Computed values

ErMo6Se8 (R-3) by r²SCAN → heat of formation -0.83 eV/atom
ordered Nb2Ga0.5Al0.5 (P4/mcc) by r²SCAN → plasma energy 3.66 eV, root mean square (RMS) electron velocity on the Fermi surface 3.89 ×10⁵ m/s, figure of merit ρ0λ 14.8 ×10⁻¹⁶ Ω m², minimum unscreened plasma frequency 3.39 eV, ωp,max 4.15 eV, ρ × λ (best axis) 11.0 ×10⁻¹⁶ Ω m²
Ce4MgTi3O12 (P-1) by r2SCAN+U → calculated minimum direct energy gap 0.82 eV
LiSc(BH4)4 (Ccc2) by r²SCAN → VB1–VB2 splitting 0.03 eV
Mg2Rh3Ir3B4 (Pm) by r²SCAN → unscreened free-electron (Drude) plasma energy 4.16 eV, minimum unscreened plasma energy over polarizations 3.81 eV, energy of the lowest plasmon mode 17.67 eV, solar absorptance αs (opaque) 50 %, luminous transmittance of a 10 nm thick film 28 %, width of the photon-energy range with hyperbolic dispersion 0.00 eV
Ca5Au2Bi (I4/mcm) by r²SCAN → total spin moment (SOC included) 0.28 μB per formula unit
KCuPdS5 (P21/m) by r²SCAN → mean atomic volume 21.4 Å³/atom
Ca2AcNbO6 (Pc) by r²SCAN → zz component of the Ac electric-field-gradient tensor in its principal axis system -27.0 ×10²¹ V/m², EFG asymmetry parameter η at the Ac site 0.22, zz component of the Nb electric-field-gradient tensor in its principal axis system -2.25 ×10²¹ V/m², EFG asymmetry parameter η at the Nb site 0.95, magnitude of the Nb quadrupole coupling constant 17.4 MHz, frequency of the uppermost Nb NQR line 2.68 MHz
SrRu2Al9 (P6/mmm) by r²SCAN → DOS at EF 0.35 per eV per atom
ordered Cd1.5Zn1.5B2O6 (R3) by r²SCAN → ab-plane hole mass 1.8 m0, hole eff. mass (c direction) 6.7 m0
ordered W0.5Mo0.5Rh2 (C2/m) by r²SCAN → spectral position of the reflectivity minimum 540 nm, reflectance at the dip 63 %
C7H9LiO9S (P-1) by r2SCAN+rVV10 → stiffness coefficient c45 -4.0 GPa, stiffness coefficient c46 -4.6 GPa, stiffness coefficient c56 2.6 GPa